Simulation summary

Formula	Case	Functional	Remark	Transition level above valence band of amorphous La2O3 (0/-2) [eV]
interstitial O near the interface of amorphous La2O3 on amorphous SiO2	2.0 Å into the amorphous SiO2 from interface 1, bonded to 1 La + 1 O + 1 Si at charge 0, bonded to 2 Si at charge -2	r2SCAN	one site in one model; includes a wider rearrangement of the stack; not converged with the cell's size; the same calculation in HSE06 missed its lab check	0.23